| Formula | Space group | Case | Theory | Remark | Formation energy [eV] |
|---|---|---|---|---|---|
| SrMg2WN4 | Pmn21, orthorhombic | neutral Mg_{i}, pure-element reservoirs, 32-atom supercell | r²SCAN+D3(BJ) | - | 4.47 |
| LaRuPd2Al4 | R-3m, rhombohedral | neutral Al_{La}, pure-element reservoirs, 32-atom supercell | PET-OMat-S (machine-learned potential) | - | 2.86 |
| AuCuSn3 | P-1, triclinic | neutral V_{Sn} (5-fold site), pure-element reservoirs, 30-atom supercell | r2SCAN | doubtful: it includes the strain energy of another functional's geometry | 0.15 |
| ZrFe6P4 | P-6m2, hexagonal | neutral V_{P} (9-fold site), pure-element reservoirs, 33-atom supercell | MACE-MPA-0 (machine-learned potential) | - | 3.81 |